compound  symmetry  case  method  E_surf [J/m^2]
CoRhGa2 intermetallic  Fm-3m, No. 225  (111) face  GGA-PBEsol  1.8